rhombohedral Rb3Dy3US8 in R-3m was studied in r2SCAN+rVV10, where its number of electrons in occupied 3p states per S atom equals 4.8 and its DOS-weighted average of E − E_VBM over occupied S 3p states equals -2.82 eV.
Within r²SCAN, tetragonal SrFeNiAs2 in I-4m2 is found to have a mean Sr Bader volume of 18.9 Å^3, a mean Fe Bader volume of 12.7 Å^3, a mean Ni Bader volume of 13.8 Å^3 and a mean As Bader volume of 24.7 Å^3.
monoclinic C7H5MgNO5 in P2_1/c was studied in r2SCAN + SOC, where its spin splitting of the valence band equals 0.00 meV, its valence-band spin-splitting constant equals 0.00 eV Å, its conduction band spin-splitting energy equals 0.00 meV and its CB spin-splitting coefficient α equals 0.00 eV Å.
orthorhombic MgCr2O2(PO4)2 in Fddd was studied in r2SCAN+U, where its intraband plasma frequency equals 1.90 eV, its RMS Fermi velocity equals 4.13 ×10⁵ m/s, its λ × ρ_0 equals 60.1 ×10⁻¹⁶ Ω m², its minimum plasma frequency equals 1.08 eV, its plasma frequency along the direction where it is highest equals 2.61 eV and its ρ × λ (best axis) equals 35.3 ×10⁻¹⁶ Ω m².
Within r2SCAN+U, orthorhombic NiPdO3 in Imm2 is found to have a (ρλ)_max (worst transport axis) of 826 ×10⁻¹⁶ Ω m².
rhombohedral Y2SbS in R-3m was studied in r2SCAN+rVV10, where its number of electrons in occupied 4d states per Y atom equals 2.1, its number of electrons in occupied 5s states per Sb atom equals 1.5, its band center ε_5s − E_F of occupied Sb states equals -9.77 eV, its number of electrons in occupied 5p states per Sb atom equals 3.9, its band center ε_5p − E_F of occupied Sb states equals -2.82 eV and its number of electrons in occupied 3p states per S atom equals 4.7.
RbBi3O4Br2 in Amm2 was studied in r2SCAN shifted to the HSE06 gap, where its E_onset (direct absorption, α = 1/μm) equals 3.70 eV, its calculated onset–gap separation (E_onset − E_gap) equals 0.40 eV, its E_onset (direct absorption, α = 10/μm) equals 4.15 eV, its absorption coefficient at 589 nm from direct transitions equals 0.00 per μm and its theoretical maximum power conversion efficiency of a 0.5 μm thick solar cell from direct absorption equals 0.5 %.
orthorhombic Y2HfCu4Ge4 in Immm was studied in r²SCAN, where its shear modulus of elasticity equals 76.4 GPa, its Young's modulus of elasticity equals 189 GPa, its transverse contraction ratio equals 0.24, its mass per unit volume equals 8.13 g/cc, its bulk modulus equals 119 GPa and its A^U equals 0.17.
rhombohedral Rb3Tl3PuBr8 in R-3m was studied in r2SCAN+U, where its magnetic moment equals 0.40 μB/atom.
tetragonal Cs2AuCl5 in I4mm was studied in r2SCAN+rVV10, where its d_NN(Au–Cl) equals 2.32 Å and its d_NN(Cs–Cl) equals 3.57 Å.
Within r²SCAN, orthorhombic HoMnGe in Pnma is found to have an elastic constant C44 of 71.7 GPa, an elastic constant C55 of 35.1 GPa and an elastic constant C66 of 79.0 GPa.
Within r²SCAN, tetragonal Sr2AgZn in P4/mmm is found to have an optical reflectivity R at 450 nm of 48 %, an optical reflectivity R at 550 nm of 43 %, an optical reflectivity R at 633 nm of 58 % and an optical reflectivity R at 650 nm of 60 %.
triclinic Ni3(P2O7)2 in P1 was studied in r2SCAN+U, where its hole mass 21° off the (010) normal equals 27 m_0 and its hole effective mass at 10 degrees from the direction perpendicular to the bc plane equals 36 m_0.
Within r²SCAN, La6IrIn3 in Pnnm is found to have a La 5d contribution to N(E_F) in states per eV per La atom of 0.71, a La 4f contribution to N(E_F) in states per eV per La atom of 0.10, an Ir 5d contribution to N(E_F) in states per eV per Ir atom of 0.18, an In 5s contribution to N(E_F) in states per eV per In atom of 0.017 and an In 5p contribution to N(E_F) in states per eV per In atom of 0.55.
Within r2SCAN+rVV10 shifted to the HSE06 gap, trigonal Cs3SrCd2Br9 in P-3m1 is found to have a n(0) of 1.82, an ε_∞ of 3.32, a 589 nm refractive index of 1.87, a birefringence Δn at long wavelengths of 0.003, a birefringence at 589 nm of 0.005 and a V_d of 24.
Sc2ZnIn5 in Amm2 was studied in r²SCAN, where its bulk modulus K equals 68 GPa.
Within r2SCAN+U+rVV10, HgFe2Cl8 in C2/m is found to have a critical temperature for antiferromagnetic order of 18 K, a mean-field ordering temperature of 30 K, a Weiss temperature θ_W of -45 K, a width of the magnon spectrum of 3.7 meV, a maximum spin wave speed c_max of 2.6 km s⁻¹ and a lowest magnon velocity of 0.54 km s⁻¹.
Within r²SCAN, rhombohedral Li3UNp3S8 in R-3m is found to have a cell volume per atom of 23.3 Å³/atom.
monoclinic KAmAsS4 in P2_1/m was studied in r2SCAN+rVV10, where its cell volume per atom equals 25.8 Å³/atom.
Within HSE, BiCdF6 in P-31c is found to have a maximum absolute site-projected moment within Bi spheres of 0.15 μ_B and a maximum absolute site-projected moment within F spheres of 0.11 μ_B.
Within r²SCAN, Sc2FeAl3 in R-3m is found to have a number of electrons in occupied 3d states per Sc atom of 1.9, a band center ε_3d − E_F of occupied Sc states of -1.55 eV, a number of electrons in occupied 3d states per Fe atom of 6.7, a band center ε_3d − E_F of occupied Fe states of -2.56 eV, a number of electrons in occupied 3p states per Al atom of 2.6 and a band center ε_3p − E_F of occupied Al states of -3.13 eV.
orthorhombic Au6SnBi in Pmm2 was studied in r²SCAN, where its calculated E_gap with SO coupling equals 0.00 eV.
hexagonal Na5V3F12 in P-62m was studied in r2SCAN+U, where its d_NN(V–F) equals 2.00 Å and its d_NN(Na–F) equals 2.26 Å.
Within r²SCAN, tetragonal TiHg in P4/mmm is found to have a formation energy per atom of -0.12 eV atom⁻¹.